Computed values

Q: What does DFT-LDA give for GeSb₂SeTe₃ (#160) (remark: without LO-TO splitting)?
A: The top zone-centre optical mode is 185 cm⁻¹.